First-principles data

compound; case; functional; remark; initial-state O 1s binding-energy shift (relative to its element's mean in the defect-free film) [eV]; initial-state O 1s binding-energy shift (relative to the same atom without the defect) [eV]
amorphous InGaZnO4; "O atom (bonded to 1 In, 1 Ga and 1 Zn; 3.56 Å from the defect) at an O vacancy (charge 0; the missing O was bonded to 1 In and 3 Zn; nearest metals Zn at 1.6 Å, In at 1.7 Å, Zn at 1.8 Å, Zn at 2.8 Å and Zn at 3.3 Å)"; r²SCAN; "not checked against measurements; a learned potential made the glass; includes a lasting rearrangement of the glass; with the core hole its sign may differ"; -0.12; -0.19